Relaxed structures from a DFT study of interstitial H near the interface of SiO2 on the polar faces of GaN

They can include metastable forms and reference structures, such as a clean host or a free molecule. Learned potentials proposed many of the starting structures, and made any amorphous part.

A periodic cell (Ga79H7N75O73Si33, charge +1), relaxed in HSE06:
267
Lattice="11.4786 0 0 -0.4415 11.4701 0 0.483 -0.349 25.1699" pbc="T T T"
N 8.466 7.227 0.528
N 2.307 8.867 0.452
N 4.604 11.134 0.615
N 9.39 4.205 0.716
N 3.232 5.753 0.729
N 0.125 6.498 0.739
N 5.42 8.034 0.702
N 6.257 4.902 0.755
N 10.719 9.585 0.842
N 1.9 0.479 0.865
N 10.323 1.208 0.921
N 7.207 1.946 0.907
N 1.02 3.491 0.865
N 7.731 10.37 0.858
N 4.121 2.744 0.975
Ga 4.081 9.37 1.223
Ga 8.021 5.453 1.274
Ga 1.889 7.081 1.274
Ga 10.264 7.758 1.266
Ga 7.206 8.568 1.338
Ga 1.037 10.109 1.331
Ga 6.769 0.134 1.389
Ga 3.732 0.905 1.356
Ga 8.986 2.453 1.443
Ga 2.774 4.017 1.446
Ga 11.13 4.758 1.377
Ga 5.007 6.223 1.377
Ga 0.574 1.726 1.505
Ga 5.891 3.207 1.53
Ga 9.465 10.91 1.502
N 4.103 9.342 3.226
N 3.694 0.916 3.337
N 11.158 4.75 3.337
N 8.072 5.522 3.268
N 4.999 6.282 3.32
N 1.909 7.072 3.256
N 10.262 7.802 3.257
N 7.202 8.56 3.291
N 1.034 10.095 3.294
N 6.765 0.147 3.351
N 0.597 1.707 3.426
N 8.965 2.465 3.396
N 5.885 3.218 3.444
N 2.78 4.005 3.381
N 9.431 10.872 3.428
Ga 3.229 5.802 3.949
Ga 0.133 6.551 3.906
Ga 8.52 7.286 3.943
Ga 5.425 8.075 3.922
Ga 2.363 8.838 3.93
Ga 1.927 0.406 3.958
Ga 10.302 1.2 4.02
Ga 7.206 1.927 4.011
Ga 4.102 2.706 3.997
Ga 1.013 3.502 4.002
Ga 9.386 4.266 3.968
Ga 6.328 5.024 3.981
Ga 10.753 9.566 3.952
Ga 7.647 10.342 3.969
Ga 4.559 11.104 3.957
N 1.916 0.415 5.914
N 4.106 2.724 5.948
N 1.016 3.494 5.94
N 9.388 4.271 5.924
N 6.322 5.032 5.933
N 3.245 5.802 5.899
N 0.142 6.557 5.885
N 8.524 7.305 5.915
N 5.442 8.077 5.898
N 2.37 8.848 5.896
N 10.761 9.586 5.913
N 7.65 10.351 5.926
N 4.565 11.114 5.925
N 10.305 1.197 5.969
N 7.198 1.944 5.951
Ga 3.676 0.925 6.535
Ga 8.961 2.479 6.542
Ga 2.783 4.027 6.532
Ga 11.163 4.771 6.523
Ga 1.917 7.064 6.515
Ga 10.289 7.817 6.541
Ga 1.044 10.111 6.544
Ga 9.425 10.86 6.528
Ga 6.774 0.159 6.562
Ga 0.612 1.698 6.555
Ga 5.885 3.245 6.553
Ga 8.07 5.533 6.589
Ga 5.003 6.301 6.569
Ga 7.201 8.578 6.559
Ga 4.13 9.336 6.567
N 6.788 0.171 8.521
N 3.679 0.939 8.489
N 0.633 1.696 8.528
N 8.952 2.479 8.479
N 5.885 3.257 8.508
N 2.771 4.05 8.469
N 11.16 4.763 8.473
N 5.016 6.302 8.54
N 1.929 7.07 8.459
N 10.282 7.836 8.521
N 7.208 8.59 8.531
N 4.144 9.339 8.549
N 1.057 10.127 8.517
N 9.439 10.866 8.481
N 8.058 5.531 8.563
Ga 10.29 1.207 9.031
Ga 4.088 2.762 9.044
Ga 0.172 6.545 9.042
Ga 7.196 1.972 9.139
Ga 1.027 3.519 9.104
Ga 9.402 4.243 9.133
Ga 2.352 8.825 9.139
Ga 10.776 9.632 9.125
Ga 4.571 11.161 9.104
Ga 1.958 0.417 9.177
Ga 6.289 5.013 9.241
Ga 3.242 5.807 9.171
Ga 8.503 7.311 9.161
Ga 5.476 8.055 9.206
Ga 7.687 10.372 9.159
N 10.303 1.223 10.942
N 4.038 2.8 10.93
N 0.174 6.563 10.963
N 7.171 1.974 11.102
N 0.984 3.509 11.087
N 9.398 4.218 11.07
N 3.242 5.817 11.096
N 2.381 8.837 11.092
N 10.828 9.607 11.13
N 7.753 10.396 11.103
N 4.551 11.183 11.075
N 8.515 7.313 11.18
N 5.496 8.082 11.239
N 1.981 0.44 11.278
N 6.259 4.994 11.274
Ga 10.327 7.807 11.381
Ga 0.564 1.697 11.453
Ga 4.142 9.38 11.456
Ga 11.153 4.819 11.631
Ga 6.807 0.174 11.696
Ga 3.796 1.089 11.725
Ga 8.966 2.43 11.71
Ga 5.762 3.147 11.712
Ga 9.531 10.937 11.701
Ga 2.767 4.043 11.758
Ga 8.077 5.472 11.752
Ga 1.907 7.043 11.81
Ga 7.266 8.668 11.897
Ga 1.103 10.077 11.912
Ga 4.927 6.298 11.967
O 4.878 2.034 13.187
O 10.709 -0.03 13.32
H 2.721 3.93 13.283
H 1.724 6.939 13.32
O 11.044 5.366 13.383
O 6.106 11.227 13.408
O 9.004 1.982 13.47
O 8.364 5.264 13.533
O 1.385 9.64 13.649
O 7.436 8.964 13.695
O 4.766 6.331 13.799
Si 9.738 0.813 14.32
Si 9.755 5.204 14.276
Si 6.965 10.339 14.432
Si 4.915 2.358 14.801
O 6.078 3.511 14.919
Si 2.305 9.407 14.939
O 8.253 11.204 14.946
O 3.14 8.021 14.966
O 3.407 10.6 14.962
Si 3.898 6.601 15.135
O 3.459 2.876 15.278
O 2.76 5.432 15.331
O 9.691 6.668 15.296
H 10.447 7.265 15.345
O 9.911 4.088 15.381
O 10.611 1.526 15.496
O 5.331 1.113 15.726
O 5.941 10.124 15.684
O 0.909 3.447 15.785
Si 2.447 3.96 15.934
O 7.449 5.651 15.989
Si 4.61 11.003 15.977
Si 10.866 2.998 16.108
Si 6.794 4.137 16.227
O 1.421 9.437 16.28
O 4.786 6.663 16.54
Si 8.471 6.775 16.517
O 8.185 8.35 16.653
O 7.866 3.111 16.839
O 10.425 9.715 16.853
O 5.635 4.343 17.329
O 2.682 4.026 17.506
Si 0.432 9.506 17.523
Si 8.958 9.523 17.52
O 4.116 10.737 17.488
O 10.342 3.034 17.657
O 8.018 10.812 17.731
Si 5.263 5.828 17.868
O 9.138 6.294 17.889
Si 8.787 3.004 18.178
O 0.484 8.091 18.33
O 0.83 10.737 18.503
O 6.638 6.317 18.65
Si 2.74 4.774 18.917
O 4.074 5.71 18.946
Si 4.777 -0.264 19.022
O 8.478 1.645 18.963
O 9.328 9.058 19.024
Si 7.914 0.141 19.057
O 1.446 5.718 19.132
Si 8.143 5.826 19.11
O 6.33 0.12 19.16
O 8.36 4.224 19.171
O 3.935 1.096 19.277
Si 0.974 7.191 19.596
O 2.817 3.566 19.959
O 3.912 9.978 20.004
Si 1.114 -0.23 20.051
O 1.613 1.283 20.321
Si 3.076 2.018 20.304
O 2.255 7.909 20.256
Si 9.385 9.986 20.367
O 8.044 10.872 20.383
O 10.594 11.051 20.419
O 8.6 6.524 20.474
O 11.226 6.988 20.652
Si 2.789 9.273 20.944
O 1.535 10.29 21.02
Si 9.78 7.26 21.316
O 9.53 8.849 21.479
O 3.933 2.148 21.66
O 5.352 0.037 22.348
O 3.21 8.888 22.463
Si 4.83 1.474 22.807
O 9.651 6.707 22.849
O 5.732 8.966 23.418
O 4.936 4.498 23.509
O 9.795 2.237 23.637
O 6.038 2.255 23.557
O 11.077 4.591 23.561
O 2.343 5.062 23.574
O 1.106 7.658 23.552
O 8.372 4.41 23.653
O 6.982 6.575 23.674
O 7.8 -0.245 23.825
O 1.133 1.19 23.754
O 4.285 6.927 23.826
O 8.341 8.642 23.833
Si 2.286 8.699 23.802
Ga 5.615 10.706 23.787
O 9.921 10.659 23.842
Ga 0.775 5.899 23.949
O 1.677 10.212 23.882
O 3.71 1.046 23.966
Ga 6.61 4.01 23.969
Si 8.533 7.057 23.962
Ga 10.867 0.899 24.115
Si 9.803 3.775 24.062
Si 3.791 5.399 24.102
Si 5.745 7.571 24.103
Si 2.328 0.287 24.278
Si 8.458 10.173 24.26
H 1.511 3.091 25.013
H 11.146 9.355 24.997
H 7.666 1.563 25.052
H 4.68 2.413 25.13

A periodic cell (Ga79H7N75O73Si33, charge +1), relaxed in HSE06:
267
Lattice="11.4786 0 0 -0.4415 11.4701 0 0.483 -0.349 25.1699" pbc="T T T"
N 2.299 8.846 0.444
N 8.444 7.221 0.52
N 4.584 11.124 0.626
N 9.375 4.195 0.704
N 3.216 5.734 0.726
N 0.113 6.487 0.734
N 5.399 8.019 0.703
N 1.88 0.46 0.85
N 6.24 4.886 0.751
N 10.703 9.572 0.828
N 10.303 1.197 0.913
N 7.19 1.933 0.909
N 1.002 3.472 0.858
N 7.709 10.361 0.855
N 4.104 2.726 0.981
Ga 4.064 9.356 1.237
Ga 8.005 5.441 1.275
Ga 1.877 7.065 1.283
Ga 10.247 7.746 1.267
Ga 7.184 8.559 1.345
Ga 1.023 10.09 1.323
Ga 6.75 0.125 1.407
Ga 3.707 0.89 1.372
Ga 8.969 2.443 1.446
Ga 2.755 3.997 1.45
Ga 11.115 4.743 1.378
Ga 4.99 6.206 1.383
Ga 0.556 1.706 1.506
Ga 5.872 3.193 1.536
Ga 9.447 10.896 1.501
N 10.244 7.782 3.25
N 4.083 9.324 3.23
N 3.669 0.895 3.344
N 11.139 4.729 3.329
N 8.052 5.503 3.26
N 4.979 6.262 3.32
N 1.892 7.052 3.258
N 7.181 8.543 3.289
N 1.015 10.074 3.283
N 6.745 0.127 3.358
N 0.576 1.682 3.424
N 8.945 2.445 3.394
N 5.861 3.198 3.446
N 2.759 3.983 3.379
N 9.411 10.851 3.421
Ga 0.113 6.528 3.911
Ga 8.5 7.266 3.942
Ga 5.405 8.054 3.931
Ga 2.341 8.821 3.938
Ga 1.903 0.38 3.972
Ga 10.281 1.176 4.029
Ga 7.185 1.908 4.017
Ga 4.077 2.685 4.01
Ga 0.992 3.478 4.004
Ga 9.367 4.247 3.97
Ga 6.309 5.004 3.986
Ga 3.209 5.775 3.956
Ga 10.735 9.547 3.951
Ga 7.63 10.322 3.979
Ga 4.536 11.085 3.97
N 1.89 0.383 5.923
N 0.992 3.465 5.934
N 9.366 4.248 5.918
N 6.301 5.006 5.931
N 3.224 5.766 5.899
N 0.122 6.525 5.882
N 8.502 7.279 5.903
N 5.421 8.053 5.901
N 2.346 8.83 5.897
N 10.743 9.559 5.903
N 7.632 10.326 5.931
N 4.541 11.092 5.932
N 10.282 1.166 5.974
N 7.171 1.919 5.951
N 4.073 2.696 5.958
Ga 8.936 2.456 6.54
Ga 11.143 4.735 6.532
Ga 1.902 7.041 6.506
Ga 10.266 7.793 6.538
Ga 9.411 10.822 6.546
Ga 6.753 0.131 6.568
Ga 3.647 0.896 6.556
Ga 0.59 1.674 6.567
Ga 5.855 3.22 6.556
Ga 2.747 3.997 6.555
Ga 8.05 5.512 6.593
Ga 4.98 6.273 6.572
Ga 7.185 8.549 6.569
Ga 4.107 9.312 6.575
Ga 1.011 10.082 6.573
N 1.927 7.046 8.435
N 6.764 0.138 8.524
N 3.641 0.902 8.509
N 0.606 1.668 8.526
N 8.922 2.455 8.469
N 5.844 3.229 8.504
N 2.719 4.011 8.496
N 11.138 4.716 8.476
N 4.989 6.271 8.536
N 10.262 7.798 8.493
N 7.198 8.557 8.534
N 9.434 10.812 8.497
N 8.033 5.509 8.557
N 4.125 9.313 8.554
N 1.015 10.09 8.55
Ga 10.267 1.173 9.012
Ga 0.158 6.521 8.997
Ga 7.165 1.948 9.125
Ga 4.049 2.73 9.056
Ga 9.371 4.222 9.13
Ga 2.329 8.795 9.14
Ga 4.547 11.133 9.115
Ga 1.905 0.392 9.217
Ga 0.977 3.463 9.175
Ga 6.267 4.984 9.235
Ga 3.214 5.773 9.172
Ga 8.51 7.283 9.194
Ga 5.464 8.024 9.197
Ga 10.747 9.545 9.2
Ga 7.673 10.34 9.161
N 10.236 1.187 10.893
N 3.989 2.761 10.944
N 0.224 6.524 10.865
N 7.128 1.958 11.074
N 9.357 4.21 11.073
N 3.23 5.767 11.098
N 2.372 8.805 11.095
N 7.741 10.371 11.111
N 4.535 11.152 11.101
N 0.901 3.436 11.2
N 8.511 7.273 11.176
N 5.489 8.053 11.22
N 10.794 9.49 11.243
N 1.928 0.403 11.287
N 6.223 4.956 11.251
Ga 4.132 9.34 11.447
Ga 11.106 4.846 11.594
Ga 10.35 7.605 11.647
Ga 6.799 0.163 11.684
Ga 3.744 1.047 11.708
Ga 0.443 1.585 11.668
Ga 8.922 2.417 11.657
Ga 5.723 3.121 11.711
Ga 9.538 10.908 11.67
Ga 2.718 4.001 11.781
Ga 8.022 5.455 11.771
Ga 1.896 7 11.774
Ga 4.92 6.269 11.938
Ga 7.274 8.625 11.876
Ga 1.092 10.033 11.922
O 10.645 6.046 13.059
O 10.928 0.301 13.187
O 4.892 2.079 13.208
H 2.718 3.932 13.313
H 1.686 6.939 13.291
O 6.641 -0.142 13.43
O 8.947 2.009 13.427
O 8.191 5.346 13.572
O 7.413 8.968 13.671
O 1.454 9.757 13.687
O 4.812 6.377 13.771
Si 9.814 0.934 14.242
Si 9.618 5.6 14.239
Si 7.065 10.381 14.385
Si 4.97 2.436 14.806
O 8.473 11.153 14.778
O 6.076 3.639 14.906
O 3.193 8.081 14.92
Si 2.387 9.471 14.942
O 10.142 4.284 14.994
O 3.498 10.65 15.023
Si 3.957 6.667 15.099
O 2.827 5.502 15.313
O 9.639 6.858 15.279
O 10.596 1.689 15.447
O 3.53 2.931 15.35
O 5.421 1.2 15.735
O 0.993 3.511 15.668
O 6.087 10.239 15.688
Si 10.907 3.209 15.916
Si 2.5 4.038 15.911
Si 4.738 11.086 15.978
O 7.427 5.816 16.086
Si 6.806 4.29 16.191
O 1.516 9.449 16.327
Si 8.527 6.969 16.426
O 4.823 6.768 16.513
O 7.927 3.263 16.72
O 8.159 8.539 16.662
O 10.454 9.866 16.822
O 5.667 4.442 17.338
Si 0.437 9.635 17.45
O 10.387 3.342 17.466
O 2.608 4.159 17.502
Si 8.957 9.694 17.478
O 4.279 10.806 17.503
O 8.079 11.019 17.692
Si 5.31 5.947 17.838
O 9.196 6.576 17.874
Si 8.863 3.208 18.044
H 10.937 7.582 18.043
O 0.31 8.026 18.261
O 0.888 10.675 18.576
O 6.65 6.467 18.652
O 8.609 1.852 18.868
Si 2.803 4.864 18.911
O 4.095 5.844 18.902
Si 4.902 -0.158 19.023
Si 8.011 0.364 19.02
O 8.425 4.417 19.041
Si 8.175 6.011 19.04
O 9.391 9.248 18.986
O 6.428 0.331 19.181
O 3.987 1.158 19.252
O 1.503 5.797 19.257
Si 1 7.241 19.693
O 2.953 3.659 19.941
O 4.052 10.068 20.005
Si 1.195 -0.122 20.078
O 2.191 8.205 20.07
O 1.636 1.422 20.194
Si 3.135 2.095 20.267
O 8.153 11.095 20.344
O 8.617 6.65 20.441
Si 9.433 10.129 20.363
O 10.701 11.117 20.488
O 11.222 7.12 20.68
Si 2.882 9.428 20.928
O 1.72 10.54 21.071
Si 9.747 7.372 21.338
O 9.5 8.962 21.457
O 3.937 2.159 21.654
O 5.309 0.025 22.373
O 3.21 8.839 22.392
Si 4.812 1.478 22.816
O 9.627 6.766 22.837
O 5.679 8.966 23.432
O 4.929 4.505 23.498
O 11.043 4.621 23.538
O 1.134 7.635 23.511
O 9.798 2.245 23.614
O 6.029 2.252 23.552
O 8.358 4.42 23.641
O 2.331 5.036 23.565
O 1.11 1.138 23.72
O 6.952 6.576 23.665
O 7.774 -0.246 23.816
O 4.247 6.924 23.823
O 8.294 8.646 23.822
Si 2.322 8.667 23.779
Ga 5.589 10.707 23.818
O 9.891 10.654 23.833
O 1.742 10.191 23.851
O 3.679 1.08 23.965
Ga 6.599 4.006 23.973
Ga 0.772 5.888 23.96
Si 8.499 7.063 23.967
Ga 10.845 0.893 24.116
Si 9.789 3.78 24.053
Si 3.774 5.383 24.104
Si 5.714 7.566 24.109
Si 2.321 0.271 24.265
Si 8.429 10.173 24.262
H 1.5 3.072 25.007
H 11.126 9.342 24.984
H 7.644 1.547 25.055
H 4.656 2.392 25.137

A periodic cell (Ga79H7N75O73Si33, net moment 1 μB), relaxed in HSE06:
267
Lattice="11.4786 0 0 -0.4415 11.4701 0 0.483 -0.349 25.1699" pbc="T T T"
N 8.458 7.201 0.518
N 2.303 8.845 0.453
N 4.598 11.112 0.625
N 9.385 4.178 0.715
N 3.227 5.726 0.729
N 0.121 6.472 0.738
N 5.411 8.009 0.704
N 6.25 4.873 0.758
N 10.712 9.559 0.844
N 1.892 0.453 0.871
N 10.316 1.183 0.925
N 7.203 1.918 0.915
N 1.014 3.46 0.869
N 7.722 10.349 0.866
N 4.117 2.713 0.981
Ga 4.074 9.345 1.233
Ga 8.017 5.427 1.275
Ga 1.885 7.057 1.277
Ga 10.256 7.731 1.266
Ga 7.199 8.543 1.34
Ga 1.031 10.081 1.337
Ga 6.761 0.109 1.408
Ga 3.722 0.876 1.372
Ga 2.77 3.986 1.447
Ga 11.126 4.731 1.381
Ga 5.002 6.197 1.381
Ga 0.566 1.695 1.518
Ga 8.981 2.426 1.454
Ga 5.886 3.178 1.539
Ga 9.457 10.883 1.511
N 4.099 9.308 3.232
N 3.687 0.878 3.348
N 11.154 4.712 3.336
N 8.069 5.484 3.265
N 4.997 6.246 3.32
N 1.907 7.039 3.256
N 10.257 7.768 3.254
N 7.198 8.526 3.292
N 1.028 10.06 3.297
N 6.763 0.111 3.366
N 0.59 1.665 3.436
N 8.962 2.425 3.404
N 2.778 3.965 3.38
N 9.425 10.835 3.432
N 5.883 3.177 3.45
Ga 3.225 5.761 3.948
Ga 0.128 6.515 3.907
Ga 8.515 7.248 3.945
Ga 5.422 8.039 3.931
Ga 2.357 8.806 3.941
Ga 1.92 0.366 3.982
Ga 10.297 1.158 4.042
Ga 7.206 1.889 4.031
Ga 4.099 2.666 4.011
Ga 1.01 3.46 4.008
Ga 9.382 4.225 3.979
Ga 6.326 4.984 3.987
Ga 10.748 9.531 3.962
Ga 7.646 10.304 3.989
Ga 4.555 11.068 3.974
N 1.912 0.366 5.935
N 1.015 3.443 5.937
N 9.383 4.217 5.93
N 6.322 4.98 5.931
N 3.243 5.751 5.889
N 0.14 6.514 5.875
N 8.521 7.256 5.907
N 5.439 8.034 5.903
N 2.365 8.814 5.901
N 10.756 9.544 5.914
N 7.652 10.305 5.945
N 4.566 11.072 5.935
N 10.303 1.142 5.985
N 7.202 1.896 5.969
N 4.106 2.672 5.957
Ga 2.779 3.976 6.541
Ga 11.164 4.723 6.519
Ga 1.92 7.021 6.503
Ga 10.284 7.776 6.544
Ga 6.773 0.11 6.586
Ga 3.673 0.874 6.564
Ga 0.606 1.652 6.584
Ga 8.968 2.422 6.578
Ga 5.885 3.195 6.571
Ga 8.069 5.488 6.597
Ga 5.001 6.249 6.564
Ga 7.204 8.525 6.575
Ga 4.127 9.296 6.579
Ga 1.027 10.063 6.582
Ga 9.429 10.806 6.573
N 11.162 4.713 8.449
N 1.946 7.024 8.43
N 6.788 0.114 8.544
N 3.68 0.874 8.513
N 0.626 1.647 8.54
N 8.971 2.406 8.518
N 5.889 3.195 8.521
N 2.769 3.989 8.469
N 5.015 6.236 8.52
N 10.278 7.782 8.499
N 7.215 8.523 8.539
N 9.445 10.79 8.528
N 8.054 5.48 8.558
N 4.144 9.297 8.558
N 1.026 10.068 8.555
Ga 0.176 6.506 9.004
Ga 10.316 1.125 9.111
Ga 4.084 2.704 9.061
Ga 1.016 3.469 9.13
Ga 9.409 4.202 9.12
Ga 2.345 8.774 9.136
Ga 4.578 11.111 9.15
Ga 1.941 0.372 9.224
Ga 7.203 1.914 9.169
Ga 6.289 4.957 9.249
Ga 3.241 5.751 9.158
Ga 8.533 7.251 9.201
Ga 5.471 7.987 9.183
Ga 10.757 9.525 9.224
Ga 7.68 10.304 9.178
N 4.035 2.733 10.944
N 0.234 6.523 10.872
N 10.33 1.1 11.025
N 9.404 4.191 11.045
N 7.185 1.914 11.133
N 0.974 3.5 11.079
N 3.258 5.762 11.074
N 2.382 8.784 11.087
N 7.718 10.303 11.126
N 1.988 0.379 11.236
N 8.529 7.233 11.187
N 5.473 7.996 11.181
N 4.586 11.116 11.159
N 6.244 4.927 11.268
N 10.784 9.475 11.268
Ga 4.142 9.301 11.443
Ga 11.146 4.83 11.594
Ga 3.774 1.024 11.737
Ga 0.602 1.697 11.673
Ga 8.996 2.407 11.665
Ga 5.757 3.086 11.733
Ga 10.366 7.579 11.68
Ga 9.477 10.83 11.728
Ga 6.836 0.121 11.775
Ga 2.755 4.001 11.751
Ga 8.057 5.404 11.779
Ga 1.917 6.979 11.771
Ga 7.236 8.544 11.838
Ga 1.106 10.029 11.884
Ga 4.921 6.237 11.965
O 10.656 5.987 13.085
O 4.884 2.005 13.214
H 2.751 3.938 13.279
H 1.708 6.881 13.282
O 9.195 2.199 13.445
O 0.383 1.673 13.463
O 6.9 -0.112 13.554
O 8.227 5.213 13.563
O 1.311 9.673 13.647
O 7.081 8.744 13.65
O 9.684 11.215 13.699
O 4.721 6.37 13.789
Si 10.419 1.402 14.087
Si 9.617 5.556 14.276
H 9.022 10.761 14.288
Si 6.875 10.114 14.485
Si 4.898 2.392 14.817
O 6.016 3.579 14.921
O 3.095 8.078 14.926
Si 2.238 9.451 14.928
O 3.325 10.672 14.945
Si 3.857 6.66 15.123
O 10.146 4.335 15.167
O 9.53 6.865 15.24
O 3.45 2.91 15.309
O 2.745 5.473 15.329
O 5.317 1.137 15.737
O 10.49 1.734 15.663
O 5.779 10.069 15.682
O 0.942 3.522 15.906
Si 2.472 4.016 15.977
O 7.302 5.811 16.006
Si 4.516 11.047 15.98
Si 10.855 3.259 16.135
Si 6.728 4.287 16.195
O 1.393 9.506 16.289
Si 8.444 6.904 16.427
O 4.701 6.755 16.55
O 8.077 8.473 16.684
O 7.864 3.297 16.759
O 10.382 9.831 16.851
O 5.587 4.439 17.335
O 2.746 4.105 17.544
Si 0.379 9.558 17.51
Si 8.913 9.61 17.501
O 4.037 10.802 17.497
O 10.279 3.371 17.656
O 8.008 10.943 17.66
O 9.046 6.405 17.845
Si 5.212 5.929 17.871
Si 8.724 3.194 18.134
O 0.428 8.141 18.311
O 0.798 10.768 18.522
O 6.549 6.455 18.674
O 8.45 1.789 18.863
Si 4.763 -0.193 19.018
Si 7.906 0.278 18.983
Si 2.734 4.853 18.952
O 4.044 5.815 18.982
O 9.285 9.176 19.015
O 6.319 0.204 19.1
Si 8.064 5.964 19.066
O 8.232 4.353 19.163
O 1.42 5.777 19.164
O 3.93 1.168 19.293
Si 0.93 7.262 19.58
O 2.817 3.642 20.001
O 3.921 10.045 20.012
Si 1.105 -0.17 20.057
O 2.209 8.004 20.225
O 1.592 1.355 20.301
Si 3.058 2.082 20.315
O 8.047 11.037 20.324
O 8.548 6.637 20.441
Si 9.35 10.09 20.359
O 10.595 11.11 20.465
O 11.182 7.093 20.644
Si 2.782 9.338 20.935
O 1.56 10.392 21.042
Si 9.725 7.351 21.29
O 9.448 8.939 21.472
O 3.905 2.161 21.686
O 5.348 0.038 22.351
O 3.198 8.902 22.448
Si 4.81 1.468 22.813
O 9.619 6.744 22.811
O 5.703 8.956 23.43
O 4.935 4.498 23.503
O 1.116 7.633 23.544
O 6.017 2.245 23.573
O 9.797 2.225 23.63
O 11.05 4.599 23.554
O 2.335 5.031 23.578
O 8.363 4.399 23.654
O 6.962 6.56 23.67
O 7.788 -0.258 23.83
O 1.124 1.166 23.76
O 4.261 6.917 23.827
O 8.303 8.63 23.848
Si 2.289 8.682 23.794
Ga 5.601 10.699 23.795
Ga 0.771 5.881 23.948
O 1.659 10.186 23.893
O 9.906 10.64 23.853
O 3.699 1.018 23.972
Ga 6.601 3.997 23.974
Si 8.515 7.045 23.951
Ga 10.857 0.88 24.122
Si 9.794 3.761 24.061
Si 3.782 5.381 24.103
Si 5.727 7.556 24.105
Si 2.316 0.262 24.285
Si 8.443 10.159 24.27
H 1.505 3.053 25.017
H 11.141 9.333 24.999
H 7.661 1.531 25.061
H 4.684 2.376 25.137
